DFT results

Ga3PAsSb (Imm2), +2.4% [001] uniaxial strain, lateral dimensions fixed by HSE06@PBE => theoretical minimum direct energy gap 0.818 eV